Calculated properties

| Compound | Symmetry | Theory | Calculated band gap [eV] |
|---|---|---|---|
| Al$_5$Ge | Cmmm | HSE06 | 0.00 |